Computed values

* hexagonal La4P2Te3 (space group P-6m2): GGA-PBE formation enthalpy -1.00 eV per atom
* tetragonal IrCaO2S (space group P4/mmm): GGA-PBE formation enthalpy -1.08 eV per atom
* hexagonal InNiAu (space group P63/mmc): SevenNet-l3i5 (machine-learned potential) formation enthalpy -0.08 eV per atom
* orthorhombic Nb3W2 (space group Fmmm): LDA (remark: doubtful: it includes the strain energy of another functional's geometry) formation enthalpy -0.02 eV per atom
* hexagonal MoHfN2 (space group P-6m2): PET-OMat-S (machine-learned potential) formation enthalpy -1.04 eV per atom
* rhombohedral Mn12YB6 (space group R-3m): GGA-PBE formation enthalpy -0.27 eV per atom
* rhombohedral NbHfCSi (space group R3m): PET-OMAD-S (machine-learned potential) formation enthalpy -0.67 eV per atom
* rhombohedral AlInO3 (space group R3c): GGA-PBE (remark: doubtful: it includes the strain energy of another functional's geometry) formation enthalpy -2.18 eV per atom
* monoclinic SnGeSi6 (space group Cm), Cm ordering, 50% unlike pairs: optB86b-vdW (remark: doubtful: it includes the strain energy of another functional's geometry) formation enthalpy 0.08 eV per atom
* trigonal Li4ClI3 (space group P3m1): PBEsol+D3(BJ) (remark: doubtful: it includes the strain energy of another functional's geometry) formation enthalpy -1.57 eV per atom
* tetragonal Al4IrPd (space group P4/mmm): LDA (remark: doubtful: it includes the strain energy of another functional's geometry) formation enthalpy -0.55 eV per atom
* GaAl7N8 (space group P3m1): GGA-PBE (remark: doubtful: it includes the strain energy of another functional's geometry) formation enthalpy -1.21 eV per atom
* trigonal Pb2Si3C4Ge (space group P3m1): LAK (remark: doubtful: it includes the strain energy of another functional's geometry) formation enthalpy 0.40 eV per atom
* tetragonal MgAlCH (space group P4/mmm): PBE+D3 formation enthalpy 0.06 eV per atom
* monoclinic SnTaSe4 (space group P2/m): PET-OMAD-S (machine-learned potential) (remark: doubtful: it includes the strain energy of another functional's geometry) formation enthalpy -0.55 eV per atom
* orthorhombic Pt2PdTe3 (space group Cmc21): revPBE (remark: doubtful: it includes the strain energy of another functional's geometry) formation enthalpy -0.25 eV per atom